DFT results

HfO2, tetragonal, S.G. P42/nmc, epitaxial constraint: polar phase (101), biaxial strain +3%, orientation chosen by lowest energy for this phase
functional: DFT-PBEsol
remark: not checked against measurements; the tetragonal cell is distorted, and is tetragonal only on average
smallest pseudocubic lattice constant: 5.036 Å
middle pseudocubic lattice parameter: 5.168 Å
largest pseudocubic lattice parameter: 5.182 Å

amorphous oxide of In and Zn in the atomic ratio 1:1, O atom (neighbours Zn at 1.91 Å (which has 4 O), Zn at 1.97 Å (4 O), Zn at 2.07 Å (4 O), In at 2.20 Å (5 O); 2.55 Å from the defect) at interstitial H (charge -1; as H on metal; nearest metals Zn at 1.7 Å, In at 1.8 Å, Zn at 2.5 Å, In at 2.8 Å and Zn at 3.3 Å)
functional: HSE06 ΔSCF on r²SCAN geometries
remark: not checked against measurements; a learned potential made the glass; usually not the lowest form at this charge; without the cell's charged background, about 0.2 eV higher per unit of positive charge
O 1s binding energy relative to the average for oxygen in the defect-free film: -0.18 eV

vacant N site close to the coherent, pseudomorphic Al0.25Ga0.75N/GaN(0001) interface, 4.1 Å into the Al0.25Ga0.75N from interface 2, the N face, (000-1), of GaN against Al0.25Ga0.75N, at a site bonded to 1 Al + 3 Ga
functional: DFT-r2SCAN
remark: one site in one model; shallow levels aren't counted
stable charge state for E_F from E_V to E_C in GaN: 1 e

low quartz (silica), nearest-neighbor Sn_Si–P_Si pair, charge +1, C1 symmetry, atom: the defect's P, with 4 O as neighbours
functional: DFT-r2SCAN
largest eigenvalue of the on-site force-constant matrix (all other atoms held fixed): 68.7 eV/Å²
middle eigenvalue of the on-site force-constant matrix with all other atoms held fixed: 65.5 eV/Å²
on-site IFC (softest axis, other atoms fixed): 62.2 eV/Å²

silicon (Si), nearest-neighbor Vac_Si–Se_Si pair, charge -1, spin 1/2, about Cs symmetry, nucleus: Si with 4 Si at 2.36 Å, 4.05 Å from the atom with the most spin, mean of 2 alike
functional: PBEsol on HSE06 geometries
remark: not a gapped ground state in this method; sensitive to the k-mesh; rough, as it's sensitive to the k-mesh; the isotropic part lacks core polarization
Si-29 contact hyperfine constant: -9.88 MHz
axial component b of the ²⁹Si hyperfine tensor (A∥ = a + 2b): -1.39 MHz

zinc-blende GaAs (space group F-43m), Pt on Ga's site, net spin 0 μB at charge -1 and 1 μB at charge -2
functional: HISS + one-dimensional multiphonon theory with HSE06 coupling
remark: the spin is unsure; a lower electronic state was found; the carrier changes its orbital on the way; such values missed their lab check badly, and real capture can be far faster
electron trapping cross-section at 300 K, direct multiphonon mechanism, trap charge -1 before capture: 1.7e-18 cm²

the gas-phase ligand exchange AlCl3 + AlI3 → AlCl2I + AlClI2
functional: CCSD(T)//ωB97X-D3(BJ)
remark: not checked against measurements
298 K reaction enthalpy: 2.6 kJ mol⁻¹

Al3Sc (space group Pm-3m), free-standing 1.02 nm thick (100) film, 5 atomic layers, both faces Al-terminated
functional: DFT-r2SCAN
remark: not checked against measurements
energy ΔE above the bulk crystal at T = 0 K with Al metal as the reservoir for atoms in excess of stoichiometry: 0.284 eV/atom
surface energy per nominal area at 0 K (excess atoms referenced to Al metal): 1.36 J/m^2

clean (110) facet of Mo, reaction Mo(PhEt)2 → Mo(PhEt)* + PhEt* (Mo(PhEt)2 = bis(ethylbenzene)molybdenum) at a full inhibitor layer of acetylacetone (enol) (bound by Hacac → C5H7O2* + ½ H2; 3.3 per nm²), less one molecule per cell,, cell footprint 1.54 nm², gas pressure set to 10 Pa
functional: transition-state theory on r²SCAN+rVV10
remark: not checked against measurements; from a constrained structure, not a true saddle; the top may be a constrained point on the way into the layer; with estimated vibrations
log10(A / s⁻¹) for the reaction from the adsorbed state at 250 °C: 12.5
log10 of the first-order rate constant for reaction of the adsorbed species, in s⁻¹, at 250 °C: -16.9

4H-silicon carbide (space group P63mc), Y_C center, 4H crystal, defect of charge +3, Y shifted off the k-type C site as in a vacancy-interstitial complex, carrier-phonon scattering omitted, orientation-averaged
functional: r²SCAN + T-matrix and Boltzmann transport
remark: this method missed its lab check on dopants that give free carriers; the defect's scattering is probably a little low; rough, as it's largely extrapolated to long waves
lattice thermal conductivity at 300 K for a defect concentration of 1 × 10²¹ cm⁻³: 46.5 W/(m·K)

paired Y_Zr and V_O at the 180° DW on (100) in o-ZrO2 (Pca2_1), with the tetragonal pattern reversed and the polar layers in register, charge +1, defect at (0, 0, 0) and (-0.25, -0.25, 0.25) of the non-polar parent's cell, 3-fold O site, one defect per 51 Å² of wall, wall moving with oxygen crossing the cation plane
functional: PBEsol on r²SCAN+rVV10 geometries
remark: not checked against measurements; the wall slides freely from some places; uncorrected for its images' field, which can attract the wall
highest overall energy barrier for domain-wall motion past the defect in the easier direction: 1.110 eV
ΔE_barrier for the DW to pass the defect, overall, harder direction: 1.167 eV

clean (111) facet of Cu, reaction [CH3O3S]* + Ru(tmm)(CO)3 → [CH3O3S]Ru(tmm)(CO)2* + CO (Ru(tmm)(CO)3 = tricarbonyl(trimethylenemethane)ruthenium) at a full inhibitor layer of methanesulfonic acid (bound by MeSO3H → CH3SO3* + ½ H2; 5.4 per nm²), less one molecule per cell,, supercell area of 1.48 nm²
functional: rev-vdW-DF2//r²SCAN+rVV10
remark: not checked against measurements; the reference layer relaxed to a lower form
transition-state energy relative to the separated reactants: 1.33 eV
energy barrier with respect to the adsorbed state: 1.77 eV
energy change of reaction from isolated reactants to adsorbed products: 0.84 eV
ΔE_r for non-interacting reactants going to non-interacting products: 1.08 eV

AlHF2(ads) → AlHF(ads) + F(ads) on IrAl(110) with mixed Al/Ir termination
functional: rev-vdW-DF2
remark: this method puts whole depositions too far uphill; a bond is so stretched that an adsorbate may be little more than its pieces
surface reaction energy ΔE, each adsorbate in its own cell: 1.02 eV

amorphous InGaZnO4 of low density (4.75 g/cm³), Ga atom (bonded to 4 O; 3.04 Å from the defect) at interstitial H (charge -1; as a hydroxyl; nearest metals In at 2.6 Å, Zn at 2.7 Å, In at 2.7 Å, Ga at 3.0 Å and Ga at 3.1 Å)
functional: HSE06 on r²SCAN geometries
remark: such values missed their lab check; a learned potential made the glass; metals trap two of the electrons, and in HSE06 such forms are almost never as stable as charge +1; the sign means little, as η is near 1
NQCC C_Q for Ga-71: 9.3 MHz

amorphous Si2N2O with surface coverages of 1.7 nm⁻² for NH2, 3.4 nm⁻² for OH and 3.4 nm⁻² for NH, reaction O-H* + SiH4 → O-SiH3* + H2, supercell area of 1.18 nm²
functional: HSE06-D3(BJ)//r²SCAN+rVV10
remark: not checked against measurements; its edge-sharing tetrahedra may be unusually reactive; one patch of a glass that a learned potential made; the gaseous product is hardly bound there; the slab has a lower form
energy change of reaction from isolated reactants to adsorbed products: -0.95 eV

the reaction AlHCl* → AlCl* + H* on Ir(111)
functional: harmonic transition-state theory on r²SCAN+rVV10//rev-vdW-DF2
remark: the same calculation in rev-vdW-DF2 missed its lab check on barriers
log10 of the reverse rate coefficient in s⁻¹ per surface site at 300 °C, for unit coverages of the reacting species: 12.7

a-Ta2N, melt-quench model
functional: r²SCAN on PBEsol geometries
remark: a learned potential made the glass
N(E_F): 0.42 states/(eV atom)
energy above the P-3m1 crystal: 0.267 eV/atom

β-Si3N4(0001) with 6.0 × 10¹⁴ cm⁻² OH and 6.0 × 10¹⁴ cm⁻² NH, reaction N-H* + RuO4 → N-RuO3(OH)*, supercell area of 1.50 nm²
functional: HSE06-D3(BJ)//r²SCAN+rVV10
remark: r2SCAN+rVV10 missed its lab check on barriers; a lower path may exist; the slab has a lower form
energy barrier with respect to the adsorbed state: 2.46 eV
transition-state energy relative to the separated reactants: 1.97 eV

amorphous Ta2O5 with 4.7 OH per nm², reaction [C4H9S]* + MoO2Cl2 → Cl* + [C4H9S]MoO2Cl at a full inhibitor layer of butanethiol (bound by BuSH + OH* → C4H9S* + H2O; 3.1 per nm²), 1.27 nm² cell
functional: r²SCAN+rVV10
remark: not checked against measurements; one patch of a glass that a learned potential made; the slab has a lower form
energy change of reaction from isolated reactants to adsorbed products: -1.17 eV
ΔE_r for non-interacting reactants going to non-interacting products: -0.01 eV

slab model of the orthorhombic Pca21 Hf0.5Zr0.5O2 (001) surface (free-standing, 6 cation layers), polar c axis, alternating Hf and Zr planes, 1×2 supercell, 2 OH⁻ adsorbed on the positive surface and 2 H⁺ on the negative surface per 53 Å² cell
functional: r²SCAN+rVV10
remark: not checked against measurements
average M–(μ_2-OH) bond length at the P− surface: 2.25 Å
average Bader charge q_B of OH bridging 2 cations on the negatively polarised face: -0.72 e

single gas-phase pair of neutral Pd and Pt atoms, lowest potential curve found, separated-atom asymptote set to zero
functional: scalar-relativistic ωB97M-V
remark: not checked against measurements; lacks spin-orbit coupling, which matters here
interatomic potential at 1.1 Å: 166.0 eV
interatomic potential at 1.2 Å: 105.9 eV
interatomic potential at 1.3 Å: 67.50 eV
interatomic potential at 1.4 Å: 42.81 eV
interatomic potential at 1.5 Å: 26.67 eV
interatomic potential at 1.6 Å: 16.26 eV

gas-phase reaction GeBr3 → GeBr2 + Br
functional: a collision-limit estimate on CCSD(T)//PBE0-D3(BJ)
remark: not checked against measurements
log10 of an upper bound on the high-pressure rate constant in s⁻¹ at 200 °C: 1.8
log10 of an upper bound on the high-pressure rate constant in s⁻¹ at 300 °C: 4.3
log10 of an upper bound on the high-pressure rate constant in s⁻¹ at 400 °C: 6.1

a Ga dangling bond (backed by two As and one O) near the interface of Al2O3 on cation-terminated In0.5Ga0.5As(001), 0.5 Å into the In0.5Ga0.5As from interface 2, the lower cation-terminated (001) face of In0.5Ga0.5As against Al2O3, total charge 0, reaction: Ga-H + H′2 → Ga-H′ + HH′
functional: r²SCAN + harmonic transition-state theory
remark: one path at one site in one model; only H's modes are counted; no tunnelling; not checked against measurements
reverse-rate isotope ratio, H over D, at T = 125 °C: 2.3
reverse-rate isotope ratio, H over D, at T = 400 °C: 2.0

gas-phase dissociative ionization e⁻ + WO2(NEtMe)2 → WO(NEtMe)2⁺ + O + 2 e⁻
functional: ωB97M-V//ωB97X-D3(BJ)
remark: not checked against measurements
thermochemical threshold E_th(0 K): 13.37 eV

TiF3* → TiF2* + F* on C49 TiSi2(021) (Si-terminated, a < c < b setting)
functional: rev-vdW-DF2
remark: this method puts whole depositions too far uphill; the surface itself rearranges
surface reaction energy ΔE, each adsorbate in its own cell: 0.23 eV

second intermediate along the pathway by which HF breaks the Si–Ge bond of Si(GeH3)2(OH)-GeH3 (a cluster representing SiGe) in water, 3 further explicit waters, etchant at 1 mol/L, associative path; at this point: with the bond broken and a new group on the center
functional: B3LYP-D4/C-PCM
Si–Ge distance to the leaving group: 4.288 Å
internuclear separation R(Si–F) of the new bond: 1.641 Å
bond angle between the newly attached and departing groups: 110 deg

alpha-alumina (space group R-3c), nearest-neighbor Vac_O–Mg_Al pair, charge 0, spin 1/2, about C1 symmetry, nucleus: O with 4 Al at 1.88 to 1.96 Å, 4.2 Å from the atom with the most spin
functional: DFT-HSE06
PAW-sphere p spin population of the atom: 0.021 electrons

[WF5(OH)] species in an aqueous medium, octahedral, spin multiplicity 1
functional: B3LYP-D4/C-PCM with no outer waters
O-H bond distance (most positive H): 0.974 Å
zero-point energy: 63.2 kJ mol⁻¹
number of atoms coordinated to W: 6

monoclinic ZrO2 (space group P21/c), Li migration by the interstitial mechanism, path: the lowest for long-range travel within one plane, charge +1
functional: DFT-r2SCAN
remark: a rival form or path lies close; not checked against measurements
migration volume (positive if pressure raises the barrier): 1.6 Å3
strain derivative of the migration barrier for biaxial strain in the (001) plane (tensile positive): -38 meV/%
strain derivative of the migration barrier for uniaxial stress along [100] (tensile strain positive): 28 meV/%

nickel monoaluminide (NiAl) (space group Pm-3m), V substituting for Ni at the (112) antiphase boundary, displacement vector 1/2[11-1]
functional: DFT-r2SCAN
μ(V) at the nearest site to the fault plane: 1.74 μ_B
magnetic moment of the vanadium atom at a site remote from the fault plane: 2.02 μ_B

Br incorporated at one Si lattice site in the surface plane of NiSi(111) with mixed Ni–Si termination, shortest axis b, longest axis c
functional: rev-vdW-DF2
remark: metastable, as the impurity lies lower away from the site
Br height above the topmost atoms of the clean surface: 0.61 Å
off-site relaxation distance of bromine: 0.67 Å
shortest d(Br–Ni): 2.46 Å
q_Bader(Br): -0.36 e
greatest distance moved by a host atom: 0.16 Å

single gas-phase pair of neutral As and Rh atoms, lowest potential curve found, separated-atom asymptote set to zero
functional: scalar-relativistic Hartree-Fock
remark: not checked against measurements
interatomic potential at 0.7 Å: 688.3 eV
interatomic potential at 0.8 Å: 424.6 eV
interatomic potential at 0.9 Å: 268.4 eV
interatomic potential at 1 Å: 170.6 eV
interatomic potential at 1.1 Å: 107.1 eV
interatomic potential at 1.2 Å: 66.92 eV